Simulation summary

* monomeric trimethylaluminum on bare Cu(110), molecularly adsorbed at 0.93 per nm²: r²SCAN+rVV10 minimum Al-Cu distance between adsorbate Al and surface Cu 2.40 Å, minimum C-Cu distance between adsorbate C and surface Cu 2.12 Å, largest Al-C bond length change, adsorbed minus free molecule 0.176 Å, largest C-H bond length change, adsorbed minus free molecule 0.018 Å